SevenNet-0+D3(BJ) (machine-learned potential) gives the neutral O vacancy (V_O) (site 2 of 8) in SnHfO4 (space group Cm, no. 8) (36-atom cell, μ_i = μ_i(pure element)) a defect formation enthalpy ΔH_f of 5.62 eV. MACE-MPA-0+D3(BJ) (machine-learned potential) predicts that the neutral Sr self-interstitial (Sr_i) in SrBr2 (space group Pnma, no. 62) (24-atom supercell, Br-rich conditions) has a defect formation enthalpy ΔH_f of 8.41 eV.